At the r2SCAN molecular dynamics level, one impact of a neutral 50 eV Ar atom on clean Ru(0001) surface (incident perpendicular to a 0 K slab, targeted 0.1 Å from the uppermost Ru atom, undeflected path passing 0.10 Å from a top Ru atom and 1.48 Å from one 2.0 Å below the top) (remark: not checked against measurements; one trajectory, not a mean) shows a number of the slab's bonds left broken between the atoms that remain, after relaxing of 0.00.

At the r2SCAN molecular dynamics level, one impact of a neutral 35 eV Ar atom on rearranged a-Si$_3$N$_4$ slab with NH$_2$ and NH species (normal incidence, impact line 1.12 Å from a N atom 4.2 Å below the top and 0.41 Å from a Si atom 5.2 Å below the top, slab at 0 K) (remark: not checked against measurements; a longer run might end differently; one trajectory, not a mean; a learned potential made the glass) shows a number of slab bonds that remain broken of 0.00.

At the r2SCAN molecular dynamics level, one impact of a neutral 25 eV Ar atom on initially bare monoclinic HfO2(-111), after adding 5.3 HF per nm² (incident along the normal, on a line that passes 1.68 Å from H 0.8 Å below the top and 1.51 Å from O 1.7 Å below the top, slab at 0 K) (remark: not checked against measurements; one trajectory, not a mean) shows a number of slab bonds that remain broken of 0.00.

At the r2SCAN molecular dynamics level, one impact of a neutral 15 eV Ar atom on Si(100)-(2×1), with one H on each dimer atom (incident along the normal, aimed at a point 0.1 Å from the middle of the widest gap between the top atoms, on a line that passes 1.91 Å from Si 1.2 Å below the top and 0.15 Å from Si 2.5 Å below the top, slab at 0 K) (remark: not checked against measurements; one trajectory, not a mean) shows a number of slab bonds that remain broken of 0.00.

According to r2SCAN molecular dynamics, one impact of a neutral 25 eV Ar atom on α-quartz SiO$_2$(0001) with a geminal silanol density of 9.7 nm⁻² (normal incidence, impact line 1.53 Å from a top O atom and 1.77 Å from a H atom 0.1 Å below the top, slab at 0 K) (remark: not checked against measurements; one trajectory, not a mean) has a number of slab bonds that remain broken of 0.00.